Formula; Symmetry; Theory; Remark; E_mix (ref. SnSb and YSb, both Fm-3m) [meV atom⁻¹]
YSn3Sb4; Pm-3m; AM05; doubtful: the cell and its end members may not have kept one structure; 96.25
Y3SnSb4; Pm-3m; LDA; doubtful: the cell and its end members may not have kept one structure; 80.38